Computed values

When Li2Cd3GeTe3Se2S (space group P1) is calculated with G0W0 from r2SCAN (with r2SCAN's spin-orbit coupling added), the calculated direct bandgap Eg,dir (G0W0 with SOC) is 1.94 eV and the smallest vertical gap minus band gap by single-shot GW including spin-orbit effects is 0.00 eV.
When Be4ZnTe5 (space group R3m) is calculated with G0W0 from r2SCAN (with r2SCAN's spin-orbit coupling added), the calculated direct bandgap Eg,dir (G0W0 with SOC) is 3.46 eV and the smallest vertical gap minus band gap by single-shot GW including spin-orbit effects is 0.93 eV.
When W2TaTlTe6 (space group P-62m) is calculated with G0W0 from r2SCAN (with r2SCAN's spin-orbit coupling added), the calculated direct bandgap Eg,dir (G0W0 with SOC) is 0.69 eV and the smallest vertical gap minus band gap by single-shot GW including spin-orbit effects is 0.00 eV.
When Ca2Mg2CN4 (space group P6_3/mmc) is calculated with G0W0 from r2SCAN, the calculated direct bandgap Eg,dir (G0W0 with SOC) is 4.67 eV and the smallest vertical gap minus band gap by single-shot GW including spin-orbit effects is 0.00 eV.
We ran G0W0 from r2SCAN (with r2SCAN's spin-orbit coupling added) on CdNa4P2 (space group C2) and found that its calculated direct bandgap Eg,dir (G0W0 with SOC) is 1.48 eV and its smallest vertical gap minus band gap by single-shot GW including spin-orbit effects is 0.00 eV.
When lithium niobite (LiNbO2) (space group R3m) is calculated with G0W0 from r2SCAN (with r2SCAN's spin-orbit coupling added), the calculated direct bandgap Eg,dir (G0W0 with SOC) is 2.41 eV and the smallest vertical gap minus band gap by single-shot GW including spin-orbit effects is 0.00 eV.
We ran G0W0 from r2SCAN (with r2SCAN's spin-orbit coupling added) on MoTeSe (space group P6_3mc) and found that its calculated direct bandgap Eg,dir (G0W0 with SOC) is 1.46 eV and its smallest vertical gap minus band gap by single-shot GW including spin-orbit effects is 0.44 eV.
We ran G0W0 from r2SCAN (with r2SCAN's spin-orbit coupling added) on AgNbO3 (space group R3c) and found that its calculated direct bandgap Eg,dir (G0W0 with SOC) is 3.48 eV and its smallest vertical gap minus band gap by single-shot GW including spin-orbit effects is 0.06 eV.
When NaMg2AlS4 (space group Pmn21) is calculated with G0W0 from r2SCAN, the calculated direct bandgap Eg,dir (G0W0 with SOC) is 5.72 eV and the smallest vertical gap minus band gap by single-shot GW including spin-orbit effects is 0.06 eV.
When ZnGa2GeN4 (space group Pmn21) is calculated with G0W0 from r2SCAN (with r2SCAN's spin-orbit coupling added), the calculated direct bandgap Eg,dir (G0W0 with SOC) is 3.45 eV and the smallest vertical gap minus band gap by single-shot GW including spin-orbit effects is 0.00 eV.
When Sr3Co(CN)3 (space group P63/m) is calculated with G0W0 from r2SCAN (with r2SCAN's spin-orbit coupling added), the calculated direct bandgap Eg,dir (G0W0 with SOC) is 2.43 eV and the smallest vertical gap minus band gap by single-shot GW including spin-orbit effects is 0.34 eV.
We ran G0W0 from r2SCAN (with r2SCAN's spin-orbit coupling added) on silver tantalate (AgTaO3) (space group R-3c) and found that its calculated direct bandgap Eg,dir (G0W0 with SOC) is 3.64 eV and its smallest vertical gap minus band gap by single-shot GW including spin-orbit effects is 0.04 eV.
When SnCa2TeO7 (space group Imma) is calculated with G0W0 from r2SCAN (with r2SCAN's spin-orbit coupling added), the calculated direct bandgap Eg,dir (G0W0 with SOC) is 4.92 eV and the smallest vertical gap minus band gap by single-shot GW including spin-orbit effects is 0.09 eV.
We ran G0W0 from r2SCAN (with r2SCAN's spin-orbit coupling added) on Al2OSe2 (space group P-3m1) and found that its calculated direct bandgap Eg,dir (G0W0 with SOC) is 5.33 eV and its smallest vertical gap minus band gap by single-shot GW including spin-orbit effects is 0.00 eV.
When Ga(SeO4)F (space group C2/c) is calculated with G0W0 from r2SCAN (with r2SCAN's spin-orbit coupling added), the calculated direct bandgap Eg,dir (G0W0 with SOC) is 6.47 eV and the smallest vertical gap minus band gap by single-shot GW including spin-orbit effects is 0.00 eV.
We ran G0W0 from r2SCAN (with r2SCAN's spin-orbit coupling added) on TlTaW2Se6 (space group P-62m) and found that its calculated direct bandgap Eg,dir (G0W0 with SOC) is 1.25 eV and its smallest vertical gap minus band gap by single-shot GW including spin-orbit effects is 0.30 eV.
When LaBiO4 (space group C2/c) is calculated with G0W0 from r2SCAN (with r2SCAN's spin-orbit coupling added), the calculated direct bandgap Eg,dir (G0W0 with SOC) is 3.04 eV and the smallest vertical gap minus band gap by single-shot GW including spin-orbit effects is 0.11 eV.
We ran G0W0 from r2SCAN on Al2BeS4 (space group Fd-3m) and found that its calculated direct bandgap Eg,dir (G0W0 with SOC) is 3.87 eV and its smallest vertical gap minus band gap by single-shot GW including spin-orbit effects is 0.05 eV.
When cesium hexafluorostannate (Cs2SnF6) (space group P-3m1) is calculated with G0W0 from r2SCAN (with r2SCAN's spin-orbit coupling added), the calculated direct bandgap Eg,dir (G0W0 with SOC) is 10.36 eV and the smallest vertical gap minus band gap by single-shot GW including spin-orbit effects is 0.00 eV.
We ran G0W0 from r2SCAN (with r2SCAN's spin-orbit coupling added) on NbSI2 (space group C2) and found that its calculated direct bandgap Eg,dir (G0W0 with SOC) is 1.40 eV and its smallest vertical gap minus band gap by single-shot GW including spin-orbit effects is 0.01 eV.
When orthorhombic epsilon-gallium(III) oxide is calculated with G0W0 from r2SCAN (with r2SCAN's spin-orbit coupling added), the calculated direct bandgap Eg,dir (G0W0 with SOC) is 4.96 eV and the smallest vertical gap minus band gap by single-shot GW including spin-orbit effects is 0.00 eV.
When Be3ZnTe4 (space group P-43m) is calculated with G0W0 from r2SCAN (with r2SCAN's spin-orbit coupling added), the calculated direct bandgap Eg,dir (G0W0 with SOC) is 2.86 eV and the smallest vertical gap minus band gap by single-shot GW including spin-orbit effects is 0.00 eV.
We ran G0W0 from r2SCAN on chalcopyrite BeSiN2 (space group I-42d) and found that its calculated direct bandgap Eg,dir (G0W0 with SOC) is 5.72 eV and its smallest vertical gap minus band gap by single-shot GW including spin-orbit effects is 0.00 eV.
We ran G0W0 from r2SCAN (with r2SCAN's spin-orbit coupling added) on Mg2InSbTe2 (space group R3m) and found that its calculated direct bandgap Eg,dir (G0W0 with SOC) is 1.33 eV and its smallest vertical gap minus band gap by single-shot GW including spin-orbit effects is 0.00 eV.